A Rb substitutional on Cs in AgCsF3 in I4/mcm (1 of 6 replaced) was studied in BLYP, where its near-Fermi-level density of states (DOS, window half-width ≈ 0.4 eV) equals 0.255 states/eV per atom.

Within GGA-PBEsol, PdNiCoRuSi8 in R3m is found to have a near-Fermi-level density of states (DOS, window half-width ≈ 0.4 eV) of 0.294 states/eV per atom.

Within MS2, a neutral missing Al atom (site 2 of 4) in Al9NbTa2 in C2/m (periodic cell with 24 atoms) is found to have a near-Fermi-level density of states (DOS, window half-width ≈ 0.4 eV) of 0.366 states/eV per atom.

ordered WGe0.5Si0.5O4 in Cmmm was studied in SCAN, where its near-Fermi-level density of states (DOS, window half-width ≈ 0.4 eV) equals 0.071 states/eV per atom.

A Mn substitutional on W in ReW in Cmmm (12.5% Mn-doped) was studied in LDA, where its near-Fermi-level density of states (DOS, window half-width ≈ 0.4 eV) equals 0.862 states/eV per atom, its DOS spin polarization near EF equals 5.54 %, its total spin magnetic moment of the cell equals 2.433 μB and its maximum local spin moment equals 2.323 μB.

When Mo (Im-3m) is measured, the shear modulus is 116 GPa (bcc), the Young's modulus is 320 GPa (fiber), the C11 is 460 GPa (single crystal, 293 K, ultrasonic), the C12 is 176 GPa (bcc, single crystal, 298 K) and the C44 is 110 GPa (bcc). molybdenum was studied in GGA-PBE, where its near-Fermi-level density of states (DOS, window half-width ≈ 0.4 eV) equals 0.674 states/eV per atom, its shear modulus (VRH average) equals 112.5 GPa, its Young's modulus (Voigt–Reuss–Hill average) equals 294.9 GPa, its single-crystal elastic constant C11 equals 457.8 GPa, its single-crystal elastic constant C12 equals 161.6 GPa and its single-crystal elastic constant C44 equals 93.44 GPa.

A Sb substitutional on Bi in BiPbAu4 in I-4m2 (1-in-4 doping, with -0.8% equibiaxial strain parallel to (001)) was studied in GGA-PBE, where its near-Fermi-level density of states (DOS, window half-width ≈ 0.4 eV) equals 0.335 states/eV per atom.

Within GGA-PBEsol, a neutral Cu-on-Al antisite (next to 8 Al and 4 Cu) in Al2Cu in Pmmm (36-atom cell) is found to have a near-Fermi-level density of states (DOS, window half-width ≈ 0.4 eV) of 0.331 states/eV per atom.

An O substitutional on N (next to 2 Mo and 4 Ta) in MoTaN2 in Pmm2 (25% O-doped) was studied in LDA, where its near-Fermi-level density of states (DOS, window half-width ≈ 0.4 eV) equals 0.488 states/eV per atom.

cadmium germanium nitride in R3m was studied in r²SCAN (remark: doubtful), where its near-Fermi-level density of states (DOS, window half-width ≈ 0.4 eV) equals 0.097 states/eV per atom.

A Nb substitutional on W in ordered W0.5Mo0.5Si2 in P4/mmm (1 of 4 replaced) was studied in GGA-PBE, where its near-Fermi-level density of states (DOS, window half-width ≈ 0.4 eV) equals 0.188 states/eV per atom.

WNbS3Se in P3m1 was studied in GFN1-xTB (tight binding), where its near-Fermi-level density of states (DOS, window half-width ≈ 0.4 eV) equals 0.531 states/eV per atom.

Within RPBE, Pd3CaO4 in Pm-3n is found to have a near-Fermi-level density of states (DOS, window half-width ≈ 0.4 eV) of 0.191 states/eV per atom.

Within GGA-PBEsol, Bi substituting for Sn (next to 6 Au) in AuCuSn2 in P-6m2 (1 in 16) is found to have a near-Fermi-level density of states (DOS, window half-width ≈ 0.4 eV) of 0.332 states/eV per atom.

Ag2Al5 in R-3m was studied in revPBE (remark: doubtful), where its near-Fermi-level density of states (DOS, window half-width ≈ 0.4 eV) equals 0.358 states/eV per atom.

Within GGA-PBE, a neutral missing N atom (site 1 of 3) in ordered Ta0.4Nb0.6N in P-6m2 (periodic cell with 40 atoms) is found to have a near-Fermi-level density of states (DOS, window half-width ≈ 0.4 eV) of 0.206 states/eV per atom.